Calculated properties

| compound | functional | remark | result |
|---|---|---|---|
| P6/mmm VB2(10-11) on Fm-3m Al(100) | r2SCAN+rVV10 | - | work of separation 2.65 J/m²; shortest distance across 2.20 Å; contact potential 0.43 eV |
| GaSb/Zn0.8125Cd0.1875Te heterostructure, coherently strained to (110)-oriented InAs | HSE06+SOC | - | hole barrier from the first layer into the second 0.725 eV; calculated first layer's gap 0.619 eV; calculated second layer's gap 1.803 eV |
| AgTaO3/Ba0.5Sr0.5GeO3 heterostructure, coherently strained to (001)-oriented AgTa0.25Sb0.75O3 | a dielectric-dependent hybrid+SOC | this method failed a lab check: barrier for electrons | electron barrier from the first layer into the second -2.165 eV |
| α-FeSi2 contact to Si(111), with interfacial Te | r2SCAN with HSE06 band edges | this method failed its lab check | electron barrier 0.38 eV; hole barrier 0.74 eV |